Computed values

r2SCAN+D3(BJ)+SOC predicts that a (100)-oriented surface of Mg3Hf2TiN6 (C2/m) (d_slab = 19.8 Å) has a VBM depth below vacuum of 4.03 eV.

HSE03 predicts that the (100) surface of InAlTe3 (P21/c) (12.4 Å film) has a VBM depth below vacuum of 5.85 eV.

DFT (PBEsol) gives the (110) surface of Na2LiCoH6 (Fm-3m) (7.4 Å film) a VBM depth below vacuum of 4.30 eV.

DFT (PBEsol) predicts that the (100) surface of MgSn2Sb2 (Cmc21) (4.7 Å film) has a VBM depth below vacuum of 4.28 eV.

DFT (PBEsol) gives a (010)-oriented surface of ordered Hg0.5Zn0.5S (Cm) (d_slab = 7.9 Å) a VBM depth below vacuum of 5.82 eV.

TM gives a (100)-oriented surface of InGa4As2Sb3 (I-4m2) (d_slab = 8.5 Å) a VBM depth below vacuum of 4.52 eV.

DFT-LDA predicts that the (110) surface of ZrO2 (Pca21) (10.9 Å film) has a VBM depth below vacuum of 6.07 eV.

DFT (PBEsol) gives a (010)-oriented surface of Cu2ZnSiS3Te (Cm) (d_slab = 11.3 Å) a VBM depth below vacuum of 5.50 eV.